Calculated properties

When the (102) surface of TaWB2 (space group Pmc21) is calculated with RPBE, the RPBE ΔE_ads(*N) is -1.21 eV. We ran RPBE on the (100) surface of Al2OsRu2Ti (space group Cmmm) and found that its RPBE ΔE_ads(*N) is -0.37 eV. We ran RPBE on FeB2 (space group Pnma) (remark: −0.71 eV on another face) and found that its RPBE ΔE_ads(*N) is -0.19 eV. We ran RPBE on the (001) surface of TiHf5C6 (space group P4/mmm) and found that its RPBE ΔE_ads(*N) is 0.15 eV. When the (110) surface of Bi2RuBa7 (space group Cmc2_1) is calculated with RPBE (remark: relaxed again to a volume 11% larger than its try's), the RPBE ΔE_ads(*N) is -0.64 eV. When Al7Ga8Ge2SiAs14 (space group Fmm2) is calculated with RPBE, the RPBE ΔE_ads(*N) is 0.86 eV. We ran RPBE on the (001) surface of PbTb2O (space group P4/nmm) and found that its RPBE ΔE_ads(*N) is 0.09 eV. When the (112) surface of AlInAu2Th (space group P4/nmm) is calculated with RPBE, the RPBE ΔE_ads(*N) is -1.72 eV.